Calculated properties

Compound & Symmetry & Case & Functional & Remark & Result \\
\hline
dissociation of gaseous Mo(CO)2(NO) into Mo(CO)2 and NO & - & - & CCSD(T)//ωB97X-D3(BJ) & not checked against measurements; some of this molecule's thresholds have a large triples correction; spin-contaminated; a ground state's spin is unsure & bond dissociation energy (BDE) at 0 K 2.85 eV \\
gas-phase electron-impact dissociative ionization W(CO)2(PH3) + e⁻ → PH3⁺ + W(CO)2 + 2e⁻ & - & - & PBE0-D3(BJ)//ωB97X-D3(BJ) & not checked against measurements & thermochemical threshold E_th(0 K) 11.80 eV \\
β-Si3N4 & P63/m & Sb on N's site, charge +1, spin 1/2, on the N site with 3 Si at a mean 1.74 Å, about Cs symmetry, nucleus: Sb with 3 Si at 2.41 to 2.61 Å and 2 N at 2.69 Å, part of the defect and with the most spin & DD-PBE0 on HSE06 geometries & this charge is never the stable one & C_Q(¹²¹Sb) -422 MHz; atomic spin population (Voronoi partitioning) 0.361 electrons \\
diffusion of the Cu self-interstitial along the metastable form of the Σ5 (310)[001] symmetric tilt grain boundary in θ-CuAl2 & - & - & PBEsol & not checked against measurements; metastable, as the host can rebuild around the defect & segregation energy referenced to the identical defect in bulk CuAl2 (negative values favor segregation) -1.20 eV \\
a 3-atom Pd cluster on bare NiSi(010), in the setting Pnma, whose b is the shortest axis & - & lowest form found, including any reaction with the surface & r²SCAN+rVV10 & this method missed its lab check; may include a change of the surface itself; it reacts with the surface, and a lower structure may well be missing; this method wrongly makes the bulk metal magnetic; the thin slab distorts; the surface is metastable, as it has a lower form & energy per atom relative to the bulk metal -1.01 eV \\
nickel monoaluminide (NiAl) & Pm-3m, #221 & Mg_Ni & r²SCAN + defect scattering theory & not checked against measurements & specific residual resistivity (dilute limit) 3.10 μΩ cm per at.% \\
GaN (10-10) facet with one Ga–NH2 bond per top Ga and one N–H bond per top N & - & reaction N-GaMe2* + NH2 → N-GaMe(CH2)* + NH3 (hydrogen abstraction by a radical; following N-H* + GaMe3 → N-GaMe2* + CH4; the grafted Ga is bonded to one N and one NH2 of the surface), A_cell = 0.99 nm² & r²SCAN+rVV10 & - & TS bond length of the new N-H bond 1.38 Å; saddle-point distance R(C···H) of the bond broken in the reaction 1.25 Å; imaginary wavenumber of the transition state (lower limit) 1061 cm-1 \\
zinc-blende GeSi & F-43m & Zr on Ge's site, ordered model, neutral, Zr relaxed off the site, 1e20 defects/cm³ & HSE06 (partly with r²SCAN force constants) + T-matrix and Boltzmann transport & the same calculation in r2SCAN missed its lab check; from a small supercell, whose images affect the defect strongly; the real, disordered material conducts heat much less well & lattice thermal conductivity reduction at 300 K 67 %; increase in inverse thermal conductivity at 300 K 16 m K/kW \\
cubic diamond (carbon) & - & Cd_C & HSE06 & not converged with the cell's size; the host's gap may be too narrow & trap level E_t − E_v (-1/-2) 3.49 eV; trap depth E_c − E_t (-1/-2) 1.81 eV \\
amorphous In-Ga-Zn oxide (In:Ga:Zn = 1:2:1) & - & Ga atom (bonded to 4 O; 3.53 Å from the defect) at an O vacancy (charge +2; the missing O was bonded to 2 Ga and 1 Zn; nearest metals Zn at 2.2 Å, Ga at 2.3 Å, Ga at 2.6 Å, Zn at 3.3 Å and Zn at 3.5 Å) & r²SCAN & such values missed their lab check; a learned potential made the glass & C_Q(⁷¹Ga) -19.3 MHz; electric field gradient asymmetry parameter 0.85 \\
clean (110) surface of molybdenum & - & reaction [C4H7O]* + Ru(EtCp)2 → EtCp* + [C4H7O]Ru(EtCp)* (Ru(EtCp)2 = bis(ethylcyclopentadienyl)ruthenium) at a full inhibitor layer of butanal (bound by butanal → C4H7O* + ½ H2; 5.9 per nm²), less one molecule per cell,, in-plane cell area 1.54 nm² & rev-vdW-DF2//r²SCAN+rVV10 & not checked against measurements; from a constrained structure, not a true saddle & apparent activation energy relative to the separated reactants 5.81 eV; activation energy from the adsorbed state 6.42 eV \\
Hf0.5Zr0.5O2 in the tetragonal P42/nmc phase with 6.25% silicon substitution on the cation sublattice & - & coherent with the (001) plane of the polar phase at -2% biaxial strain, in its own most stable orientation, one SQS supercell (Hf15Zr15Si2O64) & r²SCAN & not checked against measurements; the tetragonal cell is distorted, and is tetragonal only on average & pseudocubic lattice parameter, shortest axis 4.934 Å; b_pc (a_pc ≤ b_pc ≤ c_pc) 5.213 Å; longest pseudocubic lattice parameter 5.251 Å \\